DFT results

Within LDA on r2SCAN+rVV10 geometries, a free-standing (010) film of 6 cation layers cut from monoclinic (P21/c) HfO2 (with 1 H2O taken up on each face per 26 Å² cell) (remark: not checked against measurements) is found to have an energy relative to the bulk monoclinic (P21/c) phase and free H2O at 0 K of 163.7 meV per cation.
Within HSE06 on r2SCAN+rVV10 geometries, a slab model of the monoclinic Hf0.5Zr0.5O2 (010) surface (P21/c, free-standing, 6 cation layers) (Hf and Zr in alternate planes, with 4 H2O taken up on each face per 27 Å² cell) (remark: not checked against measurements) is found to have an energy relative to the bulk monoclinic (P21/c) phase and free H2O at 0 K of -209.6 meV per cation.
Within HSE06 on r2SCAN+rVV10 geometries, a free-standing (101) slab of tetragonal (P42/nmc) ZrO2 with 3 cation layers (indexed on a 3.6 × 3.6 × 5.2 Å cell, with 4 H2O taken up on each face per 45 Å² cell) (remark: not checked against measurements) is found to have an energy relative to the bulk monoclinic (P21/c) phase and free H2O at 0 K of 5.7 meV per cation and an energy of the crystal that it was cut from relative to the bulk monoclinic (P21/c) phase of 95.3 meV per cation.